Simulation summary

We ran r2SCAN on rhombohedral Ge2O3 [R-3] and found that its electron effective mass is 1.32 m_e.
When hexagonal YZnSn [P63/mmc] is calculated with r2SCAN, the formation energy is -0.69 eV/atom.
When tetragonal LiAlF4 [I-4] is calculated with r2SCAN+rVV10, the density is 1.46 g/cm³, the energy above competing phases is 168 meV/atom and the cohesive energy is 5.00 eV/atom.
We ran DD-r2SCANH with spin-orbit coupling on trigonal Sr2GaHf2N5 [P3m1] and found that its excess of the least direct gap over the band gap by DD-r2SCANH is 0.72 eV.
We ran HSE06 on Ruddlesden–Popper Nd2Ti2O5S2 (remark: 4f levels left out) and found that its computed least direct gap is 2.03 eV.
When monoclinic RbGeBr3 [P21] is calculated with r2SCAN+rVV10, the density is 3.89 g/cm³ and the cohesive energy is 3.04 eV/atom.
We ran r2SCAN on tetragonal LuPd2Si2 [I4/mmm] and found that its highest vibration at Γ, without the longitudinal shift is 485 cm⁻¹, its lowest optical vibration is 93 cm⁻¹ and its frequency of Lu in step with its own copies is 87 cm⁻¹.
We ran G0W0 from r2SCAN (with r2SCAN's spin-orbit coupling added) on orthorhombic Tl3(BH4)Br2 [Imm2] and found that its computed least direct gap by G0W0 with spin-orbit coupling is 3.99 eV and its computed excess of the least direct gap over the band gap by G0W0 with spin-orbit coupling is 0.02 eV.
We ran r2SCAN on tetragonal BaS3 [P-421m] and found that its electronic permittivity is 5.61.
When Mg3V2O8 [Cmce] (temperature: 600) is calculated with r2SCAN, the lattice thermal conductivity in its best direction at 600 K by the Boltzmann equation in r2SCAN is 5.21 W/(m K), the mean lattice thermal conductivity with one isotope of each element at 600 K by the Boltzmann equation in r2SCAN is 4.71 W/(m K), the share of the heat-carrying phonons' scattering that is by four-phonon collisions at 600 K by the Boltzmann equation in r2SCAN is 8 % and the free path beyond which half of the heat is carried at 600 K by the Boltzmann equation in r2SCAN is 17.6 nm.
We ran r2SCAN on cubic Zr3CdN [Pm-3m] and found that its formation energy is -0.90 eV/atom.
We ran G0W0 from r2SCAN on rhombohedral WO3 [R3] and found that its computed excess of the least direct gap over the band gap by G0W0, before the exciton is 0.00 eV.